Calculated properties

SnHfSSe3 [No. 156], neutral O interstitial (O_i), relative to the pure elements, supercell of 24 atoms; PBE+D3(BJ) (remark: doubtful); formation enthalpy -1.6 eV
stannite-type HgCu2GeS4, neutral Hg vacancy defect (Vac_Hg), +1.5% biaxial (001) strain, 32-atom supercell, elemental reference states; MACE-MPA-0+D3(BJ) (machine-learned potential); formation enthalpy 0.8 eV